Calculated properties

orthorhombic FeTaS4 (Cmmm, No. 65), biaxial ε_∥ = +1%, (001) plane by GGA-PBE => distance from S to its farthest first-shell neighbor 2.503 Å, out-of-plane strain normal to (001) -0.503 %
Cd6S2SeTe3 (Cm), -1% biaxial strain in the (001) plane by DFT-LDA => distance from S to its farthest first-shell neighbor 2.541 Å, out-of-plane strain normal to (001) 1.199 %
Cd2SSe (I212121), +2% biaxial strain in the (001) plane by r²SCAN => distance from S to its farthest first-shell neighbor 2.570 Å, out-of-plane strain normal to (001) -3.046 %
orthorhombic PbAs2S4 (Pnma, No. 62), biaxial ε_∥ = +1.5%, (010) plane by GGA-PBE => distance from S to its farthest first-shell neighbor 2.516 Å, out-of-plane strain normal to (010) -0.333 %
orthorhombic ordered InSe0.5S0.5 (Pmn21, No. 31), P = 2 GPa by GGA-PBE => distance from S to its farthest first-shell neighbor 2.609 Å, relative volume change -9.732 %
orthorhombic WSnS4 (Pmma, No. 51) by PBE+D3(BJ) => distance from S to its farthest first-shell neighbor 2.433 Å
triclinic KMoS2 (P-1, No. 2) by GGA-PBEsol => distance from S to its farthest first-shell neighbor 2.599 Å
orthorhombic CsFeS2 (Immm, No. 71), uniaxially strained by +1% along [010] by r²SCAN => distance from S to its farthest first-shell neighbor 2.239 Å, average lateral strain -0.146 %